First-principles data

[HSE06@PBE] (112̄0) hexagonal MgCsCl₃ surface (P6₃/mmc, no. 194), 11.2 Å thick film: E_vac − E_VBM = 7.78 eV
[DFT (PBE)] zinc blende ScN (F4̄3m, no. 216): unit-cell parameter a = 4.895 Å
[DFT (PBEsol)] Zn₅Mg₃Te₈ (Pmm2, no. 25): calculated widest gap in the density of states around E_F = 1.421 eV, calculated ε(lowest unoccupied) − ε(highest occupied) = 1.421 eV
[PBE0@PBE] (112̄0) AlGaB₂N₄ surface (P3m1, no. 156), 4.3 Å thick film: calculated direct gap E_g,dir = 3.538 eV
[PW91] (112̄0) AlAg surface (R3̄m, no. 166), 10.2 Å thick film: vacuum work function = 4.30 eV
[PET-OMAD-S (machine-learned potential)] (100) Hg₂Cd₃Se₅ surface (I4̄m2, no. 119), 6.5 Å thick film: surface energy per unit area = 0.30 J m⁻²
[LAK] chalcopyrite SnMgAs₂ (I4̄2d, no. 122): calculated widest gap in the density of states around E_F = 1.144 eV, calculated ε(lowest unoccupied) − ε(highest occupied) = 1.144 eV
[AM05] D1a Ni₄Mo (remark: doubtful: it includes the strain energy of another functional's geometry): E_f = -0.09 eV/atom
[r2SCAN meta-GGA] ZnMgO₂ (P4/mmm, no. 123): maximum phonon frequency at Γ (simulation cell) = 514.4 cm⁻¹, MgO–ZnO mixing energy (Fm3̄m endmembers as reference) = -4.591 meV atom⁻¹
[MACE-MPA-0 (machine-learned potential)] wurtzite BN, Ti incorporated on the B sublattice (Ti_B), 1 of 24 replaced: energy of substitution = 6.08 eV
[r2SCAN meta-GGA] (010) NbTaCN surface (Pmm2, no. 25), 11.0 Å thick film: N(E) within ~0.2 eV of E_F = 0.355 states/eV per atom
[r²SCAN+D3(BJ)] ZnPbTe₂ (P6₃mc, no. 186), sheet, 1-layer slab (remark: doubtful): E_vac − E_VBM = 5.62 eV